Simulation summary

formula & system & theory & remark & mean ICOHP of the intact back bonds to Sr, Ti before the modification (surface O bonded to 1 H of the added atoms) [eV] & mean ICOHP of the intact back bonds to Sr, Ti after the modification (surface O bonded to 1 H of the added atoms) [eV] \\
\hline
TiO$_{2}$-terminated (001) surface of tetragonal SrTiO$_{3}$, bare before adsorbing 2.5 HF per nm² & surface unit cell of 1.21 nm² & r2SCAN+rVV10 & a rebuilt layer, which a real surface needn't reach; from a provisional projection & -2.65 & -1.49 \\